Within LDA, RbYSn2O6 in I-42m, #121 (remark: doubtful: it includes the strain energy of another functional's geometry) is found to have a ΔHf of -2.25 eV per atom. Within PET-MAD-S 1.6 (machine-learned potential), KAgPdBr4 in Pmmm, #47 is found to have a ΔHf of -0.94 eV per atom.